ordered Mg0.75Zn0.25S in Cm by DFT (PBE) => formation energy per atom -1.26 eV atom⁻¹